First-principles data

compound, symmetry, case, functional, M_tot per cell [μ_B], maximum local spin moment [μ_B]
CsRbTl2I4, "P2/m, monoclinic", "neutral Vac_Tl defect (site 2 of 2), supercell of 32 atoms", r²SCAN, 1, 0.097
Ba2H3I, "P-3m1, trigonal", "neutral F_i defect, supercell of 24 atoms", r²SCAN, 1, 0.320